HgSe (C2/c) by optB86b-vdW => ΔH_f -0.1 eV/atom; vs measured: HgSe (cubic, F-43m): formation enthalpy -0.306 eV/atom
H2SiO (P-4) by r2SCAN+D4 => ΔH_f -1.1 eV/atom
Li2Hg3S4 (Cm) by r2SCAN+rVV10 => ΔH_f -0.6 eV/atom
LiBeBO3 (P-6) by r2SCAN => ΔH_f -2.7 eV/atom